Calculated properties

Compound  Theory  Result
Sb in a void on the film side of the a-Ti<sub>0.50</sub>Si<sub>0.50</sub>/Si interface (sample 1, site 2, coordinated by 3 Ti and 6 Si)  r²SCAN  volume increase due to the dopant 21.2 Å³; E<sub>res</sub> after dopant removal 0.00027 eV; magnitude of the residual volume change ΔV<sub>res</sub> after dopant removal 0.00027 Å³
Σ5(310) grain boundary in molybdenum with sulfur replacing the host atom at the small-volume site  LDA (CP2K, on a learned potential's structure, transmission mesh ang: 130)  specific resistance 1.321 fΩ m²
(10-13) grain boundary in Ru with C substituted at the large-volume site  HSE06 (VASP, on a learned potential's structure, coarse mesh)  per-defect segregation energy 1.29 eV; grain boundary energy 1.97 J/m²
Li atom migrating along Si(0)–Si(II)–O in Si(001)–SiO<sub>2</sub> interface model A (entry 10, 2.37 Å Si–Si bond, 138° Si–O–Si angle) strained by +6.0%  r²SCAN (VASP, relaxed, cutoff ev: 600, force limit: 0.04, mesh: 3, smearing ev: 0.05)  E<sub>final</sub> − E<sub>initial</sub> for the jump -0.570 eV
substitutional B on Si site 12 (8 Ti and 1 Si neighbors) in the film of the amorphous Ti<sub>0.50</sub>Si<sub>0.50</sub>/Si contact (sample 18)  r²SCAN  volume increase due to the dopant -7.24 Å³; E<sub>res</sub> after dopant removal 9e-05 eV; magnitude of the residual volume change ΔV<sub>res</sub> after dopant removal 0.17 Å³
O2 on Nb(110), with oxygen at 1/4 ML  the mean of r²SCAN and BEEF-vdW  activation barrier for dissociation of O<sub>2</sub> 0.00 eV; energy change on dissociative chemisorption of O<sub>2</sub> -9.37 eV; φ of the starting surface before O<sub>2</sub> is added 4.54 eV
oxygen on a monolayer of Ir on Rh(111) at -2% strain  the mean of r²SCAN and BEEF-vdW  E<sub>ads</sub>(O) at 1/4 ML -1.43 eV; energy to exchange the top two layers with adsorbed oxygen -0.21 eV per atom
B making the Si(0)-Si(+3)-O diffusion jump at the (110)-oriented Si/SiO<sub>2</sub> boundary subjected to -1.2% strain (structural model A, entry no. 34: 2.42 Å Si-Si bond, 143° Si-O-Si angle)  HSE06  formation energy referenced to the atom in crystalline Si 1.56 eV; E<sub>final</sub> − E<sub>initial</sub> for the jump 0.990 eV; migration energy barrier 1.88 eV
oxygen adsorbed on Cu(111) strained by +5%  r²SCAN (our DFT code, four layers)  E<sub>ads</sub>(O) at 1/4 ML -2.01 eV
Co Σ3(111) CSL boundary with N solute in interstitial void no. 1 (2-fold simulation cell)  r²SCAN  per-defect segregation energy -0.22 eV; grain boundary energy -0.17 J/m²; grain-boundary free volume 0.338 Å
As substituting for Si in the film (site 8, 4 Ti and 5 Si neighbors) of the amorphous Ti<sub>0.50</sub>Si<sub>0.50</sub>/Si contact (wide sample 4)  r²SCAN  volume increase due to the dopant 20.1 Å³; E<sub>res</sub> after dopant removal 0.36 eV; magnitude of the residual volume change ΔV<sub>res</sub> after dopant removal 15 Å³
Si<sub>0.5</sub>Ge<sub>0.5</sub>/amorphous Ti<sub>0.50</sub>(Si,Ge)0.50 interface (sample 13) with Sn in place of Si at site 1 of layer 5 (neighboring atoms: 3 Ge and 1 Si)  HSE06 + SOC  ΔE<sub>seg</sub> (bulk reference) 0.09 eV; electron Schottky barrier shift Δφ<sub>Bn</sub> -0.022 eV
a Σ27(552) grain boundary in Mo, second form, with N in hole 2 and N for its roomy atom  r²SCAN  grain-boundary free volume 0.824 Å; specific resistance 1.033 fΩ m²
phosphorus substituted for germanium on the film side of the interface between amorphous Ti<sub>0.50</sub>(Si,Ge)0.50 and the Si<sub>0.5</sub>Ge<sub>0.5</sub> substrate (sample 3, site 3, surrounded by 5 Ti and 2 Ge)  HSE06 (our DFT code, unrelaxed, k points: 2)  ΔE<sub>seg</sub> (bulk reference) -1.57 eV; electron Schottky barrier shift Δφ<sub>Bn</sub> 0.012 eV
a Σ27(552) grain boundary in W, second form, with F for its roomy atom and H for its tight atom  r²SCAN (our DFT code, on a learned potential's structure, mesh ang: 32, spin orbit: True)  per-defect segregation energy -0.78 eV
(11-21) ruthenium grain boundary decorated with sulfur in interstice 1 and oxygen in interstice 3  r²SCAN (our DFT code, on a learned potential's structure, cutoff ev: 500, mesh ang: 28, transmission mesh ang: 130)  specific resistance 0.971 fΩ m²
oxygen adsorbed on Ag(111) strained by +3%  r²SCAN (VASP, free layers: 3, k points: 16, layers: 6)  E<sub>ads</sub>(O) at 1/4 ML -0.61 eV; work function change at 1/4 ML 1.09 eV
Si diffusion along the O–Si⁴⁺–O path at the SiO<sub>2</sub>/Si(110) interface (model D, hop around site 28, ∠Si–O–Si = 158° and 135°)  r²SCAN (CP2K, on a learned potential's structure)  migration energy barrier 0.71 eV
the reaction of HF with (HO)2Si in an F-capped Si2O2 ring  CCSD(T) at the basis limit  reaction energy ΔE -1.807 eV
Ga substituting for Ge in an amorphous Ti<sub>0.62</sub>(Si,Ge)0.38 contact film on Si<sub>0.5</sub>Ge<sub>0.5</sub> (sample 4, site 6, 7 Ti and 2 Si neighbors)  HSE06 + SOC  ΔE<sub>seg</sub> (bulk reference) -0.42 eV; electron Schottky barrier shift Δφ<sub>Bn</sub> -0.02 eV
sulfur substituted for silicon at site 3 (next to 1 Ge and 3 Si) in atomic plane 5 of wide sample 3 of an amorphous Ti<sub>0.50</sub>(Si,Ge)0.50 contact on Si<sub>0.5</sub>Ge<sub>0.5</sub>  r²SCAN  volume increase due to the dopant 5.82 Å³; E<sub>res</sub> after dopant removal 9e-05 eV; magnitude of the residual volume change ΔV<sub>res</sub> after dopant removal 0.13 Å³
S substituting for Si in the film (site 8, 5 Ti and 4 Si neighbors) of the amorphous Ti<sub>0.50</sub>Si<sub>0.50</sub>/Si contact (wide sample 10)  r²SCAN (VASP, relaxed, cutoff ev: 450, datasets: semicore)  ΔE<sub>seg</sub> (bulk reference) -1.58 eV; electron Schottky barrier shift Δφ<sub>Bn</sub> 0.008 eV; volume increase due to the dopant 1.42 Å³
O/Zr/Hf/Zr(0001) at -1.3% strain  RPA (GPAW)  E<sub>ads</sub>(O) at 1/4 ML -6.03 eV
Ir Σ11(332) GB with Cl substituted at both its most open and its most compressed site  r²SCAN (our DFT code, on a learned potential's structure, mesh ang: 24)  per-defect segregation energy -2.72 eV